Simulation summary

According to DFT-r2SCAN, Ge (Fd-3m) with Se on 3.12% of the Ge sites (1.4×10²¹ cm⁻³) (periodic array of neutral dopants, at the undoped r2SCAN lattice, site symmetry -43m) (remark: not checked against measurements) has a mean Se nearest-neighbour bond length of 2.617 Å, a displacement of the Se atom from its ideal lattice site of 0.00 Å and a mean NN distance d$_{NN}$ of the replaced atom (undoped host) of 2.458 Å.